a-InGaZnO4 obtained at a quenching rate of 270 K ps⁻¹, O atom (bonded to 1 In, 1 Ga and 2 Zn; 3.85 Å from the defect) at interstitial H (charge -1; as H on metal; nearest metals Zn at 1.7 Å, In at 1.9 Å, Zn at 2.6 Å, Ga at 2.8 Å and Ga at 3.0 Å) / r2SCAN (remark: not checked against measurements; a learned potential made the glass; usually not the lowest form at this charge; without the cell's charged background, about 0.2 eV higher per unit of positive charge; with the core hole its sign may differ) / ΔEB(O 1s, initial state) with respect to the pristine-film O average -0.30 eV / initial-state chemical shift of the O 1s XPS binding energy from the same atom's defect-free value -0.03 eV
In-Ga-Zn oxide (amorphous, 1:2:1 metal atomic ratio), O atom (bonded to 1 In and 2 Ga; 2.97 Å from the defect) at an O vacancy holding two H (charge +2; as one H on metal and a hydroxyl; the missing O was bonded to 1 In, 2 Ga and 1 Zn; nearest metals Ga at 1.7 Å, Ga at 2.2 Å, In at 2.4 Å, Zn at 2.5 Å and Zn at 3.6 Å) / r2SCAN (remark: not checked against measurements; a learned potential made the glass; without the cell's charged background, about 0.2 eV higher per unit of positive charge; with the core hole its sign may differ) / ΔEB(O 1s, initial state) with respect to the pristine-film O average 0.36 eV / initial-state chemical shift of the O 1s XPS binding energy from the same atom's defect-free value 0.03 eV
amorphous gallium zinc oxide with an atomic Ga:Zn ratio of 1:5, O atom (neighbours Ga at 1.84 Å (which has 4 O), Zn at 1.87 Å (3 O), Zn at 1.94 Å (4 O); 2.41 Å from the defect) at an O vacancy (charge +2; the missing O was bonded to 1 Ga and 3 Zn; nearest metals Zn at 2.1 Å, Zn at 2.2 Å, Zn at 2.3 Å, Ga at 2.4 Å and Zn at 3.5 Å) / r2SCAN (remark: not checked against measurements; a learned potential made the glass; includes a lasting rearrangement of the glass; without the cell's charged background, about 0.2 eV higher per unit of positive charge; with the core hole its sign may differ) / ΔEB(O 1s, initial state) with respect to the pristine-film O average 0.39 eV / initial-state chemical shift of the O 1s XPS binding energy from the same atom's defect-free value 0.81 eV
amorphous In-Ga-Zn oxide (In:Ga:Zn = 4:1:1), O atom (neighbours Zn at 1.94 Å (which has 4 O), Zn at 1.95 Å (4 O), In at 2.02 Å (3 O); 2.99 Å from the defect) at an O vacancy holding one H (charge -1; as H on metal; the missing O was bonded to 3 In and 1 Ga; nearest metals In at 2.2 Å, In at 2.2 Å, Ga at 2.6 Å, In at 2.9 Å and In at 3.0 Å) / r2SCAN (remark: not checked against measurements; a learned potential made the glass; metals trap two of the electrons, and in HSE06 such forms are almost never as stable as charge +1; includes a lasting rearrangement of the glass; without the cell's charged background, about 0.2 eV higher per unit of positive charge; with the core hole its sign may differ) / ΔEB(O 1s, initial state) with respect to the pristine-film O average -0.53 eV / initial-state chemical shift of the O 1s XPS binding energy from the same atom's defect-free value -0.74 eV
In-Ga-Zn oxide (amorphous, 1:3:2 metal atomic ratio), O atom (bonded to 2 Ga and 1 Zn; 2.76 Å from the defect) at interstitial H (charge -1; as H on metal; nearest metals Ga at 1.5 Å, Zn at 2.5 Å, In at 2.5 Å, Ga at 3.0 Å and Zn at 3.4 Å) / r2SCAN (remark: not checked against measurements; a learned potential made the glass; usually not the lowest form at this charge; without the cell's charged background, about 0.2 eV higher per unit of positive charge; with the core hole its sign may differ) / ΔEB(O 1s, initial state) with respect to the pristine-film O average -0.13 eV / initial-state chemical shift of the O 1s XPS binding energy from the same atom's defect-free value -0.22 eV
amorphous In-Ga oxide (In:Ga = 1:1), interstitial H (charge -1; with two electrons trapped on metals) / r2SCAN (remark: not checked against measurements; a learned potential made the glass; without the cell's charged background, about 0.2 eV higher per unit of positive charge; with the core hole its sign may differ; some sites may ionize in a larger cell; some sites aren't minima in HSE06; most sites include a lasting rearrangement of the glass; most sites are probably less stable than at charge +1) / initial-state O 1s ⟨EB(with defect) − EB(without defect)⟩ over the same non-OH O atoms within 4 Å of the defect (average of 16 sites) -0.09 eV / initial-state O 1s binding energy shift (averaged over non-hydroxyl O within 4 Å of the defect, relative to the same atoms in the defect-free structure, minimum of 16 sites) -0.29 eV / ΔBE(O 1s) (initial state, with defect minus without for the same atoms, mean over non-OH O at r ≤ 4 Å from the defect, max over 16 sites) 0.04 eV
amorphous In-Ga-Zn oxide (In:Ga:Zn = 5:1:3), O atom (bonded to 3 In; 3.87 Å from the defect) at an O vacancy holding two H (charge 0; as two H on metals; the missing O was bonded to 3 In and 1 Zn; nearest metals In at 2.0 Å, In at 2.5 Å, Zn at 2.5 Å, In at 2.7 Å and In at 2.8 Å) / r2SCAN (remark: not checked against measurements; a learned potential made the glass; includes a lasting rearrangement of the glass; with the core hole its sign may differ) / ΔEB(O 1s, initial state) with respect to the pristine-film O average -0.50 eV / initial-state chemical shift of the O 1s XPS binding energy from the same atom's defect-free value 0.05 eV
amorphous In-Zn oxide (In:Zn = 1:1), O atom (neighbours Zn at 1.92 Å (which has 4 O), In at 2.18 Å (6 O), In at 2.23 Å (5 O), In at 2.38 Å (3 O); 3.76 Å from the defect) at an O vacancy (charge 0; the missing O was bonded to 2 In and 1 Zn; nearest metals In at 1.7 Å, Zn at 2.0 Å, In at 2.2 Å, In at 3.1 Å and Zn at 3.8 Å) / r2SCAN (remark: not checked against measurements; a learned potential made the glass; with the core hole its sign may differ) / ΔEB(O 1s, initial state) with respect to the pristine-film O average 0.29 eV / initial-state chemical shift of the O 1s XPS binding energy from the same atom's defect-free value -0.30 eV